One H2 molecule in amorphous phase of MgSiO$_3$ (lowest-energy interstitial site of one cell, centre 2.45 Å from the nearest pristine host atom, shortest contact with the host H···Mg 2.43 Å, static configuration) was studied in r²SCAN+rVV10 (remark: a learned potential made the glass), where its highest harmonic eigenfrequency of the guest with the glass immobilised equals 4290 cm^-1, its 2nd highest harmonic normal-mode frequency of the gas species with the glass network fixed equals 590 cm^-1, its harmonic vibrational frequency of the guest's 3rd highest mode with the glass atoms frozen equals 440 cm^-1, its 4th highest harmonic eigenfrequency of the guest with the glass immobilised equals 400 cm^-1, its 5th highest harmonic eigenfrequency of the guest with the glass immobilised equals 280 cm^-1 and its 6th highest harmonic eigenfrequency of the guest with the glass immobilised equals 250 cm^-1.
Within r²SCAN+rVV10, one CH4 molecule in low-k organosilicate glass (SiCOH) with a 1:3 CH3:Si ratio (Si$_{30}$C$_{10}$O$_{55}$H$_{30}$ supercell) (transition state with a closest contact of 2.15 Å between two H atoms, at the bottleneck of one cell, centered 1.16 Å from the nearest atom of the glass before insertion) (remark: the glass is a bond-switching model) is found to have a highest harmonic eigenfrequency of the guest with the glass immobilised of 3190 cm^-1, a 2nd highest harmonic normal-mode frequency of the gas species with the glass network fixed of 3160 cm^-1, a harmonic vibrational frequency of the guest's 3rd highest mode with the glass atoms frozen of 3140 cm^-1, a 4th highest harmonic eigenfrequency of the guest with the glass immobilised of 3030 cm^-1, a 5th highest harmonic eigenfrequency of the guest with the glass immobilised of 1560 cm^-1 and a 6th highest harmonic eigenfrequency of the guest with the glass immobilised of 1550 cm^-1.
One CH4 molecule in non-crystalline SiBCN with 8 atom % H (represented by Si$_{28}$B$_{24}$N$_{54}$C$_8$H$_{10}$) (saddle point at one simulation cell's bottleneck, Si7B2N9 ring, centered 1.58 Å from the closest atom of the pristine glass, closest contact H···H = 1.57 Å) was studied in r²SCAN+rVV10 (remark: the glass is a bond-switching model; for the intact gas, which may also react with the glass), where its 13th highest harmonic eigenfrequency of the guest with the glass immobilised equals 290 cm^-1 and its 14th highest harmonic eigenfrequency of the guest with the glass immobilised equals 160 cm^-1.
One NH3 molecule in amorphous H$_{12}$Si$_{108}$ (a-Si:H, 10 at.% H) (at one cell's bottleneck, in a ring of 10 Si atoms, centred 1.32 Å from the nearest atom of the undisturbed glass, closest contact H to H 1.62 Å, at the transition state) was studied in r²SCAN+rVV10 (remark: a learned potential made the glass; for the intact gas, which may also react with the glass; a lower path may be missing), where its highest harmonic eigenfrequency of the guest with the glass immobilised equals 3470 cm^-1, its 2nd highest harmonic normal-mode frequency of the gas species with the glass network fixed equals 3400 cm^-1, its harmonic vibrational frequency of the guest's 3rd highest mode with the glass atoms frozen equals 3290 cm^-1, its 4th highest harmonic eigenfrequency of the guest with the glass immobilised equals 1560 cm^-1, its 5th highest harmonic eigenfrequency of the guest with the glass immobilised equals 1530 cm^-1 and its 6th highest harmonic eigenfrequency of the guest with the glass immobilised equals 1110 cm^-1.
Within r²SCAN+rVV10, one Kr atom in amorphous phase of Si$_4$O$_5$N$_2$ (TS geometry, bottleneck site of one supercell, within a ring formed by 6 Si, 3 N and 3 O atoms, centred 1.98 Å from the closest atom of the undistorted network, shortest contact Kr···O = 2.69 Å) (remark: a learned potential made the glass) is found to have a highest harmonic eigenfrequency of the guest with the glass immobilised of 200 cm^-1 and a 2nd highest harmonic normal-mode frequency of the gas species with the glass network fixed of 180 cm^-1.
Within r²SCAN+rVV10, one CH4 molecule in amorphous SiOC (9 at.% C, no H, modeled as Si$_{42}$C$_{10}$O$_{64}$) (TS geometry, bottleneck site of one supercell, within a ring formed by 12 Si, 1 C and 11 O atoms, centred 2.7 Å from the closest atom of the undistorted network, shortest contact H···O = 2.16 Å) (remark: the glass is a bond-switching model) is found to have a 7th highest harmonic eigenfrequency of the guest with the glass immobilised of 1340 cm^-1, a 8th highest harmonic eigenfrequency of the guest with the glass immobilised of 1320 cm^-1, a 9th highest harmonic eigenfrequency of the guest with the glass immobilised of 1300 cm^-1, a 10th highest harmonic eigenfrequency of the guest with the glass immobilised of 390 cm^-1, a 11th highest harmonic eigenfrequency of the guest with the glass immobilised of 250 cm^-1 and a 12th highest harmonic eigenfrequency of the guest with the glass immobilised of 190 cm^-1.
Within r²SCAN+rVV10, one NH3 molecule in methylated silica glass (SiCOH) with equal numbers of methyl groups and Si atoms (simulation cell Si$_{22}$C$_{22}$O$_{33}$H$_{66}$) (transition state with a closest contact of 2.21 Å between two H atoms, at the bottleneck of one cell, centered 1.79 Å from the nearest atom of the glass before insertion) (remark: the glass is a bond-switching model; what the saddle joins is unconfirmed; the barrier is only a lower bound for its path; a lower path may be missing) is found to have a highest harmonic eigenfrequency of the guest with the glass immobilised of 3560 cm^-1, a 2nd highest harmonic normal-mode frequency of the gas species with the glass network fixed of 3560 cm^-1, a harmonic vibrational frequency of the guest's 3rd highest mode with the glass atoms frozen of 3440 cm^-1, a 4th highest harmonic eigenfrequency of the guest with the glass immobilised of 1640 cm^-1, a 5th highest harmonic eigenfrequency of the guest with the glass immobilised of 1640 cm^-1 and a 6th highest harmonic eigenfrequency of the guest with the glass immobilised of 1060 cm^-1.
One CO2 molecule in a-SiCN:H with 21 at.% H (modeled as Si$_{46}$N$_{32}$C$_{26}$H$_{28}$) (transition state at a single cell's bottleneck: centre to nearest atom of the empty glass 1.41 Å, shortest guest–glass separation C···H 1.91 Å) was studied in r²SCAN+rVV10 (remark: the glass is a bond-switching model; for the intact gas, which may also react with the glass; the gas reacts beyond the saddle), where its highest harmonic eigenfrequency of the guest with the glass immobilised equals 2360 cm^-1, its 2nd highest harmonic normal-mode frequency of the gas species with the glass network fixed equals 1310 cm^-1, its harmonic vibrational frequency of the guest's 3rd highest mode with the glass atoms frozen equals 530 cm^-1, its 4th highest harmonic eigenfrequency of the guest with the glass immobilised equals 470 cm^-1, its 5th highest harmonic eigenfrequency of the guest with the glass immobilised equals 340 cm^-1 and its 6th highest harmonic eigenfrequency of the guest with the glass immobilised equals 330 cm^-1.
Within r²SCAN+rVV10, one CO2 molecule in reduced-density amorphous SiO$_2$ (lowest-energy interstitial site of one cell, centre 2.93 Å from the nearest pristine host atom, shortest contact with the host C···O 2.94 Å, static configuration) (remark: the glass is a bond-switching model) is found to have a highest harmonic eigenfrequency of the guest with the glass immobilised of 2410 cm^-1, a 2nd highest harmonic normal-mode frequency of the gas species with the glass network fixed of 1350 cm^-1, a harmonic vibrational frequency of the guest's 3rd highest mode with the glass atoms frozen of 640 cm^-1, a 4th highest harmonic eigenfrequency of the guest with the glass immobilised of 640 cm^-1, a 5th highest harmonic eigenfrequency of the guest with the glass immobilised of 120 cm^-1 and a 6th highest harmonic eigenfrequency of the guest with the glass immobilised of 90 cm^-1.
One triplet O2 molecule in Si$_{36}$F$_8$O$_{68}$ model of FSG (SiOF) containing 7 atom % F (at one cell's bottleneck, in a ring of 11 Si and 11 O atoms, centred 2.22 Å from the nearest atom of the undisturbed glass, closest contact O to O 2.60 Å, at the transition state) was studied in r²SCAN+rVV10 (remark: the glass is a bond-switching model; the search can miss sites where the gas takes an electron or reacts), where its highest harmonic eigenfrequency of the guest with the glass immobilised equals 1630 cm^-1, its 2nd highest harmonic normal-mode frequency of the gas species with the glass network fixed equals 240 cm^-1, its harmonic vibrational frequency of the guest's 3rd highest mode with the glass atoms frozen equals 210 cm^-1, its 4th highest harmonic eigenfrequency of the guest with the glass immobilised equals 130 cm^-1 and its 5th highest harmonic eigenfrequency of the guest with the glass immobilised equals 100 cm^-1.
One H2 molecule in glassy SiO_x at x = 1.75 (Si$_{40}$O$_{70}$ structural model) (saddle point at a single cell's diffusion bottleneck, in an Si8O7 ring, centered 2.58 Å from the closest atom of the guest-free glass, closest contact d(H–O) = 2.63 Å) was studied in r²SCAN+rVV10 (remark: the glass is a bond-switching model), where its highest harmonic eigenfrequency of the guest with the glass immobilised equals 4440 cm^-1, its 2nd highest harmonic normal-mode frequency of the gas species with the glass network fixed equals 530 cm^-1, its harmonic vibrational frequency of the guest's 3rd highest mode with the glass atoms frozen equals 280 cm^-1 and its 4th highest harmonic eigenfrequency of the guest with the glass immobilised equals 220 cm^-1.
One H2O molecule in amorphous phase of Si$_2$N$_2$O (lowest-energy interstitial site of one cell, centre 3.14 Å from the nearest pristine host atom, shortest contact with the host H···N 2.48 Å, static configuration) was studied in r²SCAN+rVV10 (remark: a learned potential made the glass; for the intact gas, which may also react with the glass), where its 7th highest harmonic eigenfrequency of the guest with the glass immobilised equals 110 cm^-1, its 8th highest harmonic eigenfrequency of the guest with the glass immobilised equals 80 cm^-1 and its 9th highest harmonic eigenfrequency of the guest with the glass immobilised equals 60 cm^-1.
One CH4 molecule in Si$_{32}$C$_{16}$O$_{48}$H$_{32}$ model of organosilicate glass (SiCOH) in which one bridge in four is CH$_2$ (saddle point at one simulation cell's bottleneck, Si8C3O5 ring, centered 1.76 Å from the closest atom of the pristine glass, closest contact H···H = 1.90 Å) was studied in r²SCAN+rVV10 (remark: the glass is a bond-switching model), where its highest harmonic eigenfrequency of the guest with the glass immobilised equals 3290 cm^-1, its 2nd highest harmonic normal-mode frequency of the gas species with the glass network fixed equals 3160 cm^-1, its harmonic vibrational frequency of the guest's 3rd highest mode with the glass atoms frozen equals 3130 cm^-1, its 4th highest harmonic eigenfrequency of the guest with the glass immobilised equals 3020 cm^-1, its 5th highest harmonic eigenfrequency of the guest with the glass immobilised equals 1550 cm^-1 and its 6th highest harmonic eigenfrequency of the guest with the glass immobilised equals 1550 cm^-1.
Within r²SCAN+rVV10, one He atom in amorphous SiO2 with one OH group to six Si (modelled as Si36O75H6) (at one cell's lowest site, centred 3.2 Å from the nearest atom of the undisturbed glass, closest contacts He to O 3.20 Å and He to O 3.35 Å, at rest) (remark: the glass is a bond-switching model) is found to have a highest harmonic eigenfrequency of the guest with the glass immobilised of 70 cm^-1.
Within r²SCAN+rVV10, one H2O molecule in amorphous phase of AlN (lowest-energy interstitial site of one cell, centre 2.15 Å from the nearest pristine host atom, shortest contact with the host H···N 1.44 Å, static configuration) (remark: a learned potential made the glass; for the intact gas, which may also react with the glass) is found to have a highest harmonic eigenfrequency of the guest with the glass immobilised of 3330 cm^-1, a 2nd highest harmonic normal-mode frequency of the gas species with the glass network fixed of 1790 cm^-1, a harmonic vibrational frequency of the guest's 3rd highest mode with the glass atoms frozen of 1280 cm^-1, a 4th highest harmonic eigenfrequency of the guest with the glass immobilised of 1200 cm^-1, a 5th highest harmonic eigenfrequency of the guest with the glass immobilised of 910 cm^-1 and a 6th highest harmonic eigenfrequency of the guest with the glass immobilised of 820 cm^-1.
Within r²SCAN+rVV10, one Ar atom in amorphous phase of Nb$_2$O$_5$ (lowest-energy interstitial site of one cell, centre 2.89 Å from the nearest pristine host atom, shortest contact with the host Ar···O 2.95 Å, static configuration) (remark: a learned potential made the glass) is found to have a highest harmonic eigenfrequency of the guest with the glass immobilised of 120 cm^-1, a 2nd highest harmonic normal-mode frequency of the gas species with the glass network fixed of 90 cm^-1 and a harmonic vibrational frequency of the guest's 3rd highest mode with the glass atoms frozen of 50 cm^-1.
One CH4 molecule in P2O5-SiO2 glass with an atomic ratio Si:P of 8:1 (model composition Si$_{32}$P$_4$O$_{74}$) (lowest-energy interstitial site of one cell, centre 3.19 Å from the nearest pristine host atom, shortest contact with the host H···O 2.63 Å, static configuration) was studied in r²SCAN+rVV10 (remark: the glass is a bond-switching model), where its highest harmonic eigenfrequency of the guest with the glass immobilised equals 3140 cm^-1, its 2nd highest harmonic normal-mode frequency of the gas species with the glass network fixed equals 3130 cm^-1, its harmonic vibrational frequency of the guest's 3rd highest mode with the glass atoms frozen equals 3120 cm^-1, its 4th highest harmonic eigenfrequency of the guest with the glass immobilised equals 3010 cm^-1, its 5th highest harmonic eigenfrequency of the guest with the glass immobilised equals 1540 cm^-1 and its 6th highest harmonic eigenfrequency of the guest with the glass immobilised equals 1540 cm^-1.
Within r²SCAN+rVV10, one triplet O2 molecule in non-crystalline SiOCN with 11 atom % H (represented by Si$_{40}$O$_{40}$N$_{18}$C$_{10}$H$_{14}$) (lowest-energy interstitial site of one cell, centre 2.95 Å from the nearest pristine host atom, shortest contact with the host O···H 2.54 Å, static configuration) (remark: the glass is a bond-switching model; the search can miss sites where the gas takes an electron or reacts) is found to have a highest harmonic eigenfrequency of the guest with the glass immobilised of 1630 cm^-1, a 2nd highest harmonic normal-mode frequency of the gas species with the glass network fixed of 80 cm^-1, a harmonic vibrational frequency of the guest's 3rd highest mode with the glass atoms frozen of 70 cm^-1, a 4th highest harmonic eigenfrequency of the guest with the glass immobilised of 60 cm^-1 and a 5th highest harmonic eigenfrequency of the guest with the glass immobilised of 40 cm^-1.
One CH4 molecule in hydrogenated amorphous carbon (a-C:H) with 36% H (modelled as C96H54) (at one cell's lowest site, centred 2.25 Å from the nearest atom of the undisturbed glass, closest contact H to H 1.80 Å, at rest) was studied in r²SCAN+rVV10 (remark: the glass is a bond-switching model), where its 13th highest harmonic eigenfrequency of the guest with the glass immobilised equals 220 cm^-1, its 14th highest harmonic eigenfrequency of the guest with the glass immobilised equals 180 cm^-1 and its 15th highest harmonic eigenfrequency of the guest with the glass immobilised equals 150 cm^-1.
Within r²SCAN+rVV10, one Kr atom in methylated silica glass (SiCOH) with three Si atoms for every two methyl groups (simulation cell Si$_{27}$C$_{18}$O$_{45}$H$_{54}$) (lowest-energy interstitial site of one cell, centre 2.77 Å from the nearest pristine host atom, shortest contact with the host Kr···H 2.90 Å, static configuration) (remark: the glass is a bond-switching model) is found to have a highest harmonic eigenfrequency of the guest with the glass immobilised of 60 cm^-1, a 2nd highest harmonic normal-mode frequency of the gas species with the glass network fixed of 60 cm^-1 and a harmonic vibrational frequency of the guest's 3rd highest mode with the glass atoms frozen of 40 cm^-1.
One H2 molecule in amorphous phase of HfO$_2$ (saddle point at a single cell's diffusion bottleneck, in an Hf4O4 ring, centered 1.28 Å from the closest atom of the guest-free glass, closest contact d(H–O) = 1.48 Å) was studied in r²SCAN+rVV10 (remark: a learned potential made the glass; bonds of the glass change; for the intact gas, which may also react with the glass), where its highest harmonic eigenfrequency of the guest with the glass immobilised equals 3740 cm^-1, its 2nd highest harmonic normal-mode frequency of the gas species with the glass network fixed equals 1370 cm^-1, its harmonic vibrational frequency of the guest's 3rd highest mode with the glass atoms frozen equals 1190 cm^-1, its 4th highest harmonic eigenfrequency of the guest with the glass immobilised equals 960 cm^-1 and its 5th highest harmonic eigenfrequency of the guest with the glass immobilised equals 730 cm^-1.
Within r²SCAN+rVV10, one NH3 molecule in borophosphosilicate glass with three B and two P to 14 Si (modelled as Si28B6P4O75) (at one cell's lowest site, centred 2.27 Å from the nearest atom of the undisturbed glass, closest contact N to B 1.67 Å, at rest) (remark: the glass is a bond-switching model) is found to have a highest harmonic eigenfrequency of the guest with the glass immobilised of 3510 cm^-1, a 2nd highest harmonic normal-mode frequency of the gas species with the glass network fixed of 3470 cm^-1, a harmonic vibrational frequency of the guest's 3rd highest mode with the glass atoms frozen of 3390 cm^-1, a 4th highest harmonic eigenfrequency of the guest with the glass immobilised of 1640 cm^-1, a 5th highest harmonic eigenfrequency of the guest with the glass immobilised of 1620 cm^-1 and a 6th highest harmonic eigenfrequency of the guest with the glass immobilised of 1350 cm^-1.
Within r²SCAN+rVV10, one Ar atom in hydrogenated amorphous silicon carbonitride (SiCN:H) with 39% H (modelled as Si36N22C28H54) (at one cell's lowest site, centred 2.74 Å from the nearest atom of the undisturbed glass, closest contact Ar to H 2.75 Å, at rest) (remark: the glass is a bond-switching model) is found to have a highest harmonic eigenfrequency of the guest with the glass immobilised of 70 cm^-1, a 2nd highest harmonic normal-mode frequency of the gas species with the glass network fixed of 50 cm^-1 and a harmonic vibrational frequency of the guest's 3rd highest mode with the glass atoms frozen of 40 cm^-1.
One He atom in amorphous phase of Si$_3$N$_4$ (lowest-energy interstitial site of one cell, centre 2.61 Å from the nearest pristine host atom, shortest contact with the host He···N 2.63 Å, static configuration) was studied in r²SCAN+rVV10 (remark: a learned potential made the glass), where its highest harmonic eigenfrequency of the guest with the glass immobilised equals 340 cm^-1, its 2nd highest harmonic normal-mode frequency of the gas species with the glass network fixed equals 290 cm^-1 and its harmonic vibrational frequency of the guest's 3rd highest mode with the glass atoms frozen equals 110 cm^-1.
One Ne atom in a-SiC:H (42 at.% H, Si$_{40}$C$_{44}$H$_{60}$) (bottleneck in one amorphous cell, ringed by 9 Si and 9 C atoms, centred 1.67 Å from the closest atom of the unperturbed matrix, shortest contact d(Ne–H) = 2.05 Å, at the TS) was studied in r²SCAN+rVV10 (remark: the glass is a bond-switching model), where its highest harmonic eigenfrequency of the guest with the glass immobilised equals 330 cm^-1 and its 2nd highest harmonic normal-mode frequency of the gas species with the glass network fixed equals 160 cm^-1.
Within r²SCAN+rVV10, one Ar atom in amorphous phase of Al$_2$O$_3$ (lowest-energy interstitial site of one cell, centre 2.37 Å from the nearest pristine host atom, shortest contact with the host Ar···Al 2.71 Å, static configuration) (remark: a learned potential made the glass) is found to have a highest harmonic eigenfrequency of the guest with the glass immobilised of 200 cm^-1, a 2nd highest harmonic normal-mode frequency of the gas species with the glass network fixed of 180 cm^-1 and a harmonic vibrational frequency of the guest's 3rd highest mode with the glass atoms frozen of 130 cm^-1.
Within r²SCAN+rVV10, one He atom in amorphous phase of TiO$_2$ (lowest-energy interstitial site of one cell, centre 2.35 Å from the nearest pristine host atom, shortest contact with the host He···O 2.41 Å, static configuration) (remark: a learned potential made the glass) is found to have a highest harmonic eigenfrequency of the guest with the glass immobilised of 380 cm^-1, a 2nd highest harmonic normal-mode frequency of the gas species with the glass network fixed of 230 cm^-1 and a harmonic vibrational frequency of the guest's 3rd highest mode with the glass atoms frozen of 180 cm^-1.
One triplet O2 molecule in amorphous phase of Al$_2$SiO$_5$ (lowest-energy interstitial site of one cell, centre 2.38 Å from the nearest pristine host atom, shortest contact with the host O···Al 2.54 Å, static configuration) was studied in r²SCAN+rVV10 (remark: a learned potential made the glass; bonds of the glass change; the search can miss sites where the gas takes an electron or reacts; counted from a lower form of the glass), where its highest harmonic eigenfrequency of the guest with the glass immobilised equals 1580 cm^-1, its 2nd highest harmonic normal-mode frequency of the gas species with the glass network fixed equals 230 cm^-1, its harmonic vibrational frequency of the guest's 3rd highest mode with the glass atoms frozen equals 220 cm^-1, its 4th highest harmonic eigenfrequency of the guest with the glass immobilised equals 190 cm^-1, its 5th highest harmonic eigenfrequency of the guest with the glass immobilised equals 120 cm^-1 and its 6th highest harmonic eigenfrequency of the guest with the glass immobilised equals 90 cm^-1.